TaWC in P3m1 was studied in PBEsol, where its incompressibility equals 302 GPa. A (11-20)-oriented surface of CaFI in P63/mmc (8.3 Å film) was studied in PBE, where its calculated bandgap equals 3.61 eV. Within PET-MAD-S 1.6+D3(BJ) (machine-learned potential), WAsBr in P63mc is found to have an enthalpy of formation of -0.18 eV per atom. A sheet of Na2H6SnO6 in R-3 (1 layer) was studied in PBE+D3(BJ), where its energy of cleavage equals 0.49 J/m². Within SevenNet-0 (machine-learned potential), K2ReICl5 in I4mm is found to have a cell volume per atom of 31.7 Å^3/atom. A (100)-oriented surface of AlTaO4 in C2/m (5.8 Å film) was studied in SevenNet-0 (machine-learned potential), where its surface energy σ equals 0.64 J/m². Within MACE-MPA-0 (machine-learned potential), CaAgNiP2 in I-4m2 is found to have a cell volume per atom of 16.7 Å^3/atom. A neutral Zn vacancy in MgZn3O4 in P-43m (32-atom cell, from the pure elements) was studied in LDA (remark: doubtful: it includes the strain energy of another functional's geometry), where its defect formation energy equals 6.43 eV.